DFT results

monoclinic SnGeSi₄O₁₂ (C2)
functional: PBE
remark: doubtful: it includes the strain energy of another functional's geometry
enthalpy of mixing ΔH_mix from the C2 end members GeSi₂O₆ and SnSi₂O₆: 2.220 meV/atom